bare Ru(0001), (1-ethyl-1,4-cyclohexadiene)(ethylbenzene)ruthenium adsorbed on a full inhibitor layer of butylphosphonic acid (bound by BuPO3H2 → PC4H10O3* + ½ H2; 5.7 per nm²), 1.57 nm² cell
functional: r2SCAN+rVV10
remark: crowded by its periodic images; the reference layer relaxed to a lower form
minimum molecule–inhibitor H–H distance: 2.05 Å
vertical position of the precursor's Ru atom relative to the topmost non-hydrogen atom of the unperturbed layer, positive above: 2.6 Å
adsorbate net charge from Bader analysis: 0.01 e

bare copper(111), (cyclopentadienyl)tris(dimethylamido)hafnium adsorbed on a full inhibitor layer of butylamine (bound by BuNH2 → C4H10N* + ½ H2; 6.1 per nm²), 1.48 nm² cell
functional: r2SCAN+rVV10
minimum molecule–inhibitor H–H distance: 2.28 Å
vertical position of the precursor's Hf atom relative to the topmost non-hydrogen atom of the unperturbed layer, positive above: 4.5 Å
adsorbate net charge from Bader analysis: 0.00 e

bare TiN(100), bis(tert-butylimido)bis(dimethylamido)molybdenum adsorbed on a full inhibitor layer of butylphosphonic acid (bound by BuPO3H2 → PC4H10O3* + ½ H2; 5.6 per nm²), 1.78 nm² cell
functional: r2SCAN+rVV10
remark: its electronic state is in doubt
minimum molecule–inhibitor H–H distance: 2.34 Å
vertical position of the precursor's Mo atom relative to the topmost non-hydrogen atom of the unperturbed layer, positive above: 4.5 Å
adsorbate net charge from Bader analysis: 0.01 e

bare tungsten(110), pentakis(dimethylamido)tantalum adsorbed on a full inhibitor layer of aniline (bound by aniline → C6H6N* + ½ H2; 2.0 per nm²), 1.48 nm² cell
functional: r2SCAN+rVV10
minimum molecule–inhibitor H–H distance: 2.05 Å
vertical position of the precursor's Ta atom relative to the topmost non-hydrogen atom of the unperturbed layer, positive above: 3.5 Å
adsorbate net charge from Bader analysis: -0.05 e